Formula & Space group & System & Functional & Remark & Sensitivity of the defect formation energy to biaxial tensile strain in the (001) plane, charge state +1, electron chemical potential at the VBM [meV/%] & Linear coefficient of E$_f$(ε) for uniaxial stress in the [100] direction, ε > 0 in tension, charge state +1, ε$_F$ at the VBM [meV/%] \\
\hline
beta-Ga2O3 & C2/m & N on O's site next to Si on Ga's site, in its lowest form at each charge & HSE06 & the pair may not be bound; the supercell may bias an open shell's anisotropy; not checked against measurements & -1 & -6 \\
indium gallium zinc oxide & P2/m, No. 10 & tin–zinc complex (SnGa–ZnGa), with its cations ordered, in its lowest form at each charge & HSE06 & the supercell may bias an open shell's anisotropy; not checked against measurements & -35 & -5 \\